Computed values

crystal & symmetry & method & result \\
\hline
CaHf2N3 & Immm, no. 71 & r²SCAN & mean Bader basin volume V_Bader of Ca 13.4 Å³; mean Bader basin volume V_Bader of Hf 12.1 Å³; mean Bader basin volume V_Bader of N 15.6 Å³ \\
GdTbAg2Te4 & Cmm2, no. 35 & r2SCAN+rVV10 & nearest-neighbour Ag–Te distance 2.89 Å; nearest-neighbour Tb–Te distance 3.01 Å; nearest-neighbour Gd–Te distance 3.03 Å \\
ordered Mg0.75Zn0.25O & R-3m, no. 166 & r²SCAN & m_h (∥ ab) 2.2 m_0; c-axis hole effective mass 32 m_0 \\
Heusler Co2FeSn & Fm-3m & r²SCAN & heat of formation -0.1 eV/atom \\
AgIF6 & Fm-3m, no. 225 & r²SCAN & heat of formation -1.5 eV/atom \\
C28H26N4NiO10 & P-1 & r2SCAN+rVV10 & ΔE to next VB (same spin) 0.63 eV; energy offset to the valence-band maximum of the other spin channel 0.53 eV \\
Sr5O(AsO4)3 & P63/m, no. 176 & r²SCAN & electron DOS effective mass 12 m_0; 300 K effective density of conduction-band states N_C 1.1e+21 per cm³; gap to the next-higher conduction band in the same spin channel 2.86 eV; effective mass of holes 6.2 m_0; hole DOS mass m_dh 10 m_0; effective DOS N_v (T = 300 K) 8.3e+20 per cm³ \\
Hf3Al & Pm-3m, no. 221 & r²SCAN & Hf-5d N(E_F) per eV per Hf atom 0.87; Al-3p N(E_F) per eV per Al atom 0.23 \\
C4H16Fe3N4Se4 & C2/c, no. 15 & r2SCAN+rVV10 & mean Bader basin volume V_Bader of N 12.4 Å³; mean Bader basin volume V_Bader of H 4.9 Å³; mean Bader basin volume V_Bader of Fe 12.2 Å³; mean Bader basin volume V_Bader of C 7.6 Å³; mean Bader basin volume V_Bader of Se 34.0 Å³ \\
CaSnGeO5 & C2/c & HSE06 & calculated band gap 4.5 eV \\
TaCrPd6 & P4/mmm, no. 123 & r²SCAN & magnitude of the Cr quadrupole coupling constant 7.15 MHz; highest nuclear quadrupole resonance frequency of chromium 3.57 MHz \\
Ti2TaB4 & Immm & r²SCAN & reflectance at 450 nm 48 %; reflectance at 550 nm 50 %; reflectance at 633 nm 53 %; reflectance at 650 nm 54 % \\